Computed values

With DFT-PBEsol, we obtain for ordered MgAu₂Se₀.₅S₃.₅ in P1 a V/N of 19 Å³ per atom. Calculations on tetragonal manganese mononitride (-3% uniaxial strain along [110]) with r2SCAN+rVV10 yield a V/N of 9 Å³ per atom.